DFT results

Within r2SCAN+rVV10, GaAlGeSiAs₂ in P6₃mc, No. 186 is found to have an energy above the convex hull of competing phases of 37 meV per atom.
Ga₈Te₇Se₅ in P1, No. 1 was studied in r2SCAN+rVV10, where its energy above the convex hull of competing phases equals 14 meV per atom.
Ru4OsGa5Al5 in I4 was studied in r²SCAN, where its energy above the convex hull of competing phases equals 41 meV per atom and its electronic density of states at the Fermi level N(EF) equals 0.04 per eV per atom.
LuYInSbO7 in Imma was studied in r²SCAN, where its energy above the convex hull of competing phases equals 23 meV per atom and its cohesion energy equals 5.76 eV/atom.
Cs₂PbGe in Ibca, No. 73 was studied in r²SCAN (remark: with spin-orbit coupling), where its energy above the convex hull of competing phases equals 45 meV per atom.
KSiB3 in R-3m was studied in r2SCAN+rVV10, where its energy above the convex hull of competing phases equals 0 meV per atom.
Within r²SCAN, RbBiSb in C2/m, No. 12 (remark: with spin-orbit coupling) is found to have an energy above the convex hull of competing phases of 66 meV per atom.
Within r²SCAN, Ba4PbBi2SnO12 in R-3 is found to have an energy above the convex hull of competing phases of 18 meV per atom and an electronic density of states at the Fermi level N(EF) of 0.11 per eV per atom.